## SiH3(NiPr2) on Mo(110) precovered with 0.5 ML O in threefold hollow sites, (2×1) cell, coverage 0.89 per nm², reacted: split into SiC6H16N (on O) and H (on Mo), 1 Si-H bond opened
vdW-DF2 results
remark: not checked against measurements; other products may be lower
reactive adsorption energy E_ads vs. gas-phase adsorbate (more negative = stronger binding): -1.53 eV

## TiCl4/TiO2-terminated tetragonal SrTiO3(001) (clean), coverage 0.83 per nm², reacted: split into Ti (on O and Sr) and 4 × Cl (on Ti), 4 Ti-Cl bonds opened
r2SCAN+rVV10 results
remark: not checked against measurements; the real surface's reconstruction is left out; other products may be lower
reactive adsorption energy E_ads vs. gas-phase adsorbate (more negative = stronger binding): -4.47 eV

## Sn(NMe2)4 adsorbed on Si0.5Ge0.5(100)-(2×1), with one H on each dimer atom, coverage 0.82 per nm², reacted: split into SnC6H18N3 (on Ge) and C2H6N (on Si), 1 Sn-N bond opened
r2SCAN+rVV10 results
remark: not checked against measurements; one random arrangement of the alloy; other products may be lower
reactive adsorption energy E_ads vs. gas-phase adsorbate (more negative = stronger binding): -1.42 eV

## AsH3 adsorbed on bare C54-TiSi2(001), coverage 0.64 per nm², reacted: split into AsH2 (on Si and Ti) and H (on Si and Ti), 1 As-H bond opened
r2SCAN+rVV10 results
remark: not checked against measurements; the thin slab distorts; the surface is metastable, as it has a lower form; other products may be lower
reactive adsorption energy E_ads vs. gas-phase adsorbate (more negative = stronger binding): -1.38 eV